DFT results

| Formula | System | Method | Remark | Average length of the bonds to magnesium [Å] | min. Mg bond length [Å] | ECN of Mg | Maximum deviation of magnesium from its ideal crystallographic position [Å] | Maximum deviation of oxygen from its ideal crystallographic position [Å] |
|---|---|---|---|---|---|---|---|---|
| perovskite (CaTiO3)_8 cell with Mg occupying 1 and W occupying 1 of the Ti positions | lowest-energy configuration found, zero stress, space group P1 | r2SCAN+rVV10 | not checked against measurements | 2.042 | 2.016 | 6 | 0.01 | 0.52 |